DFT results

gallium nitride (GaN), complex formed by a B atom occupying a Ga lattice site and a N self-interstitial, charge +1, spin 1, about Cs symmetry, nucleus: N with 4 Ga at 1.89 to 1.94 Å, 2.77 Å from the atom with the most spin by r2SCAN on HSE06 geometries (remark: in a test radical the isotropic part was over 25% off the all-electron value) => a_iso(¹⁴N) 5.20 MHz, nitrogen-14 anisotropic hyperfine parameter (A∥ − a)/2 1.29 MHz